Computed values

r²SCAN run on GaB2P3 in Imm2 finished: calculated min. direct gap = 1.064 eV